When a recoiling F atom in aluminium trifluoride (176-atom α-AlF3 supercell at 0 K, 2-fold Al-coordinated recoil atom, kicked ≈3° from a bond, back away from the neighbour, 29° to the nearest bond, 57° off the c axis, b = 0.8 Å for the F atom 5.0 Å ahead) is calculated with r²SCAN molecular dynamics (remark: not checked against measurements), the displacement threshold energy E_d for creating a stable defect of any kind is 37.4 eV and the minimum recoil energy to create a vacancy–interstitial pair of either the recoiling atom or another atom is 37.4 eV.
When a Br-on-As substitution in indium arsenide InAs (q = +2, n_def = 1 × 10²⁰ cm⁻³, no scattering by free carriers) is calculated with PBEsol (partly with r²SCAN force constants) + T-matrix and Boltzmann transport (remark: the same calculation in r2SCAN missed its lab check on dopants that give free carriers; the defect's scattering is probably a little low; the host's gap nearly or wholly closes in this functional), the avg. phonon-defect scattering rate (ΔIFC only, f = 0.5 THz) is 0.20 ns⁻¹, the avg. phonon-defect scattering rate (ΔIFC only, f = 1 THz) is 9.6 ns⁻¹, the avg. phonon-defect scattering rate (ΔIFC only, f = 1.5 THz) is 44 ns⁻¹ and the avg. phonon-defect scattering rate (ΔIFC only, f = 2 THz) is 27 ns⁻¹.
We ran PBEsol with a finer k-mesh on r²SCAN+rVV10 geometries on a short-circuited W(110)/wurtzite Al0.67Sc0.33N(0001)/W(110) capacitor (8 cation planes thick, ordered alloy with zigzag chains of the rarer cation, bcc W strained to fit the film, abrupt single-domain model, with 2/3 N added for each outermost cation at its top interface, polarized away from the top interface) (remark: not checked against measurements; an electrode reconstructed; includes any change in the interface's reconstruction) and found that its uncorrected N incorporation energy at the stoichiometric interface, referenced to N2 at 0 K is -0.66 eV per N added.
When N2H4 adsorbed on Cl-precovered Ru(0001) with 5.9 Cl atoms per nm² (simulation cell of 1.02 nm² in the surface plane) is calculated with rev-vdW-DF2 (remark: this method missed its lab check on clean surfaces), the adsorption energy E_ads (negative = bound) is -1.83 eV and the coverage-induced change in adsorption energy from the clean surface (positive if weaker) is -0.09 eV.
We ran HSE06 on H at an interstitial site (H_i) in cubic ordered ZnSe0.25S0.75 (P-43m) (ordered phase of the alloy) (remark: a lower state may be missing; the host's gap may be too narrow) and found that its transition level (1-/1+) above E_v is 1.94 eV and its transition level (1-/1+) below E_c is 1.10 eV.
We ran HSE06 on Hf-site Pt (PtHf) in ordered Hf0.5Zr0.5O2 (Pc) (polar orthorhombic phase, Hf and Zr in alternate (001) planes, charge +1, spin 1/2, about C1 symmetry, nucleus: Hf with 7 O at 2.01 to 2.43 Å, 2.43 Å from the atom with the most spin) and found that its net spin within the atom's Voronoi cell is -0.004 electrons and its atomic d spin population ρ_d (PAW sphere) is -0.004 electrons.
When an ordered monolayer of the sulfonic acid C6H6O3S (R-SO3H → RSO3* + ½ H2, R = phenyl) on bare (111)-oriented iridium surface (molecular coverage 5.24 nm⁻², 2 per periodic cell) is calculated with rev-vdW-DF2 (remark: not checked against measurements), the bare-surface work function Φ_0 is 5.78 eV.
We ran ωB97M-V/C-PCM//B3LYP-D4 on Ge(OGeH3)(OH)2–OGeH3 + H3O⁺(aq) (Ge–O acid hydrolysis, GeO2 cluster model) (plus 3 explicit H2O, etchant conc. 1 M, proceeding associatively) (remark: this method missed its lab check; probably too high, as the hydronium must stay beside the bond) and found that its Gibbs free energy of association of the separated reactants into the reactant complex at 25 °C is 31.5 kJ/mol, its G_rel of the Ge–O bond-forming, H-transfer transition state TS1 (25 °C, zero at separated reactants) is 39.4 kJ/mol, its free-energy difference at 25 °C (first intermediate, an adduct, minus separated reactants) is 36.2 kJ/mol, its G(INT2, adduct) − G(separated reactants) at 25 °C is 50.1 kJ/mol, its Gibbs free energy of TS3 (Ge-O bond cleavage) relative to the separated reactants at 25 °C is 52.5 kJ/mol and its ΔG_PC relative to isolated reactants (T = 25 °C) is 36.7 kJ/mol.
When the band of the W-O stretch of O bonded to Mo and W (mixed with the Mo-O stretch of O bonded to Mo and W; one mode per cell) at the reacting site before the step MoO2Cl* → MoO2* + Cl* (earlier: MoO2Cl2 dissociates at its bond to Cl) on W(110) with no preadsorbed species (lateral cell size 1.1 nm²) is calculated with r²SCAN+rVV10 (remark: other bonds also changed, which the equation doesn't show), the mean bond length ⟨r⟩ of the stretching bonds is 1.935 Å, the k_∥ (Cartesian, interatomic, along the bond) is 10.9 eV/Å² and the relative weight of the specified vibration in the band is 56 %.
We ran rev-vdW-DF2 on Si3H8* dissociation to SiH3SiHSiH3* and H* on the Co/Si-terminated CoSi(100) surface at a preadsorbed Cl coverage of 8.5 nm⁻² (simulation cell of 1.17 nm² in the surface plane) (remark: this method missed its lab check on clean surfaces' barriers; the surface itself rearranges; the layer rearranges into a higher form than its reference, and a lower one may exist; the barrier may be too low, as DFT didn't follow the whole path) and found that its E_TS − E(separately adsorbed products) is 1.11 eV and its transition-state level on the energy profile, with the gas-phase reactant as zero is 0.96 eV.
When an In atom (bonded to 5 O; 3.07 Å from the defect) at interstitial H (charge -1; as a hydroxyl; nearest metals In at 2.5 Å, In at 2.5 Å, In at 2.5 Å, Ga at 2.9 Å and Ga at 3.1 Å) in amorphous indium gallium oxide with an atomic In:Ga ratio of 1:2 is calculated with r2SCAN (remark: not checked against measurements; a learned potential made the glass; metals trap two of the electrons, and in HSE06 such forms are almost never as stable as charge +1; includes a lasting rearrangement of the glass; without the cell's charged background, about 0.2 eV higher per unit of positive charge; with the core hole its sign may differ), the initial-state In 1s core-level shift (CLS) from the mean In binding energy in the defect-free film is 0.37 eV and the initial-state contribution to the In 1s binding energy shift, referenced to the same atom with no defect present is 0.30 eV.
We ran optB88-vdW on rev-vdW-DF2 geometries on an ordered monolayer of the carboxylic acid C7H5F9O2 (R-COOH → RCOO* + H*, R = 1H,1H,2H,2H-perfluorohexyl, H* on a surface anion) on clean monoclinic ZrO2(-111) (remark: this kind of calculation missed its lab check) and found that its coverage Γ with the lowest energy per adsorbed molecule (2.25 or 3.38) is 2.25 molecules/nm².
We ran DD-r²SCAN on the F-vacancy pair (FTe–VCd) in cadmium(II) telluride (lowest-energy configuration for each charge state) (remark: not checked against measurements) and found that its V_rel (q = -1, E_F = VBM) is -29.2 Å³, its relaxation volume (charge state -1, electron reservoir at the CBM) is -42.5 Å³, its lowest (most negative or least positive) strain derivative of the formation energy among defect orientations, (001) biaxial tension, charge state -1, Fermi level at the valence band maximum is 36 meV/%, its upper bound over defect orientations of the formation energy change per unit tensile biaxial strain in the (001) plane, charge -1, Fermi level at VBM is 80 meV/%, its minimum ∂E_form/∂ε over orientations, uniaxial tension along [110] with lateral relaxation, charge state -1, Fermi level at E_v is 17 meV/% and its upper limit over orientations of the formation energy vs. tensile strain slope, uniaxial stress along [110], charge -1, Fermi energy at the valence band edge is 62 meV/%.
When dissociation of adsorbed H2 into 2 adsorbed H on Mo(321) precovered with 1.8 ethylbenzene per nm² (1.67 nm² cell, PhEt: ethylbenzene) is calculated with optB88-vdW//rev-vdW-DF2 (remark: the same calculation in rev-vdW-DF2 missed its lab check on clean surfaces' barriers; the clean surface's cell may differ in width), the change in transition-state energy from the clean surface, with both energies relative to the gas is 0.10 eV.
We ran transition-state theory on r²SCAN+rVV10 on the reaction N-AlEt2* + NH3 + NH3 → N-AlEt(NH2)* + C2H6 + NH3 (co-reactant's ligand exchange; following N-H* + AlEt3 → N-AlEt2* + C2H6; the grafted Al is bonded to one N and two NH2 of the surface) on β-Si3N4(0001) terminated with 6.0 NH2 and 6.0 NH groups per nm² (periodic cell with a 1.50 nm² cross section) (remark: this method missed its lab check on barriers; other bonds change too) and found that its log10 k for the surface reaction of the adsorbed reactant (k in s⁻¹, 100 °C) is -3.2, its log10 k for the surface reaction of the adsorbed reactant (k in s⁻¹, 200 °C) is 0.1, its log10 k for the surface reaction of the adsorbed reactant (k in s⁻¹, 300 °C) is 2.2 and its log10 k for the surface reaction of the adsorbed reactant (k in s⁻¹, 400 °C) is 3.7.
When gaseous Cu(dmap)I (dmap: 1-dimethylamino-2-propoxide) is calculated with ωB97M-V//ωB97X-D3(BJ), the spin multiplicity of the ground state is 2.
We ran r2SCAN on a Zn atom (neighbours O at 1.87, 1.98, 2.00 and 2.47 Å; nearest metal Zn at 2.87 Å; 3.32 Å from the defect) at an O vacancy (charge +2; the missing O was bonded to 3 Ga; nearest metals Ga at 2.3 Å, Ga at 2.3 Å, Ga at 2.9 Å, Ga at 3.0 Å and Zn at 3.3 Å) in amorphous gallium zinc oxide with an atomic Ga:Zn ratio of 5:1 (remark: such values missed their lab check; a learned potential made the glass; includes a lasting rearrangement of the glass) and found that its ⁶⁷Zn quadrupolar coupling constant C_Q is 41.9 MHz and its asymmetry η_Q of the quadrupole coupling tensor is 0.63.
When an individual aluminum atom adsorbed on Si(111) whose outermost atoms are each terminated by one fluorine atom is calculated with transition-state theory on HSE06//r²SCAN+rVV10 with r²SCAN+rVV10's prefactor (remark: the same calculation in r2SCAN+rVV10 missed its lab check on barriers; the program warned about an electronic state; an idealized termination; only a scale, as the barrier is under 3 kT), the hopping rate per path in the easiest direction at 25 °C is 1.7e+12 s⁻¹, the hopping rate per path in the easiest direction at 100 °C is 1.8e+12 s⁻¹, the hopping rate per path in the easiest direction at 250 °C is 1.8e+12 s⁻¹ and the hopping rate per path in the easiest direction at 400 °C is 1.8e+12 s⁻¹.
When a Zn atom (with a share of the trapped electrons; neighbours O at 1.95, 1.98 and 2.13 Å; nearest metal Zn at 2.42 Å; 4.72 Å from the defect) at interstitial H (charge -1; as a hydroxyl; nearest metals Zn at 2.6 Å, Zn at 2.7 Å, Zn at 2.9 Å, Ga at 3.0 Å and In at 3.2 Å) in amorphous indium gallium zinc oxide with an atomic ratio of In:Ga:Zn = 1:3:6 is calculated with r2SCAN (remark: a learned potential made the glass; it may ionize in a larger cell; metals trap two of the electrons, and in HSE06 such forms are almost never as stable as charge +1), the s-electron gain inside the atomic sphere vs. the same atom with no defect is 0.07.
When Br trapped at a vacancy of W in hexagonal tungsten monocarbide (P-6m2) (Br with 6 C and 2 W neighbors, incl. vacancy formation, μ_Br from HBr with H2 released, μ_W from pure W) is calculated with PBEsol on rescaled r²SCAN geometries (remark: not checked against measurements), the solution energy without ZPE correction is 9.36 eV and the energy of solution corrected for zero-point vibrations using r2SCAN frequencies is 9.36 eV.
We ran LAK on r²SCAN geometries on an O atom (bonded to 4 In; 2.98 Å from the defect) at an O vacancy holding two H (charge 0; as two H on metals; the missing O was bonded to 3 In; nearest metals In at 2.2 Å, In at 2.3 Å, In at 2.4 Å, In at 3.2 Å and In at 3.2 Å) in In2O3 in the amorphous phase (remark: such values missed their lab check; a learned potential made the glass) and found that its NQCC C_Q for ¹⁷O is 3.37 MHz.
When the reaction O-InCl2* + Sb(SiMe3)3 → O-InCl(Sb(SiMe3)2)* + SiMe3Cl (ligand swap with a co-reactant; following O-H* + InCl3 → O-InCl2* + HCl; the grafted In is bonded to one O and one OH of the surface) on hydroxylated α-cristobalite SiO2(101) with 4.9 single silanols per nm² (1.63 nm² slab cell) is calculated with transition-state theory on r²SCAN+rVV10 (remark: not checked against measurements), the log10 k (s⁻¹) for barrier crossing from the adsorbed state, 100 °C is -2.7, the log10 k (s⁻¹) for barrier crossing from the adsorbed state, 200 °C is 0.5, the log10 k (s⁻¹) for barrier crossing from the adsorbed state, 300 °C is 2.6 and the log10 k (s⁻¹) for barrier crossing from the adsorbed state, 400 °C is 4.1.
We ran ωB97X-D3(BJ) on Ta(NH2)I4 + NH3 → Ta(NH2)2I3 + HI (gas-phase protonolysis) and found that its reaction entropy change ΔS at 298 K and a pressure of 1 bar is 8.5 J/(mol K) and its ΔZPE_rxn is -10.0 kJ/mol.
When gaseous CF3NF2 (name: pentafluoromethylamine) is calculated with G0W0@ωB97X-D3(BJ)//ωB97X-D3(BJ), the E_B of occupied level 1 (numbered from the HOMO, degenerate levels grouped) is 12.8 eV, the E_B of occupied level 2 (numbered from the HOMO, degenerate levels grouped) is 16.0 eV, the E_B of occupied level 3 (numbered from the HOMO, degenerate levels grouped) is 16.6 eV, the E_B of occupied level 4 (numbered from the HOMO, degenerate levels grouped) is 17.0 eV, the E_B of occupied level 5 (numbered from the HOMO, degenerate levels grouped) is 17.4 eV and the E_B of occupied level 6 (numbered from the HOMO, degenerate levels grouped) is 18.0 eV.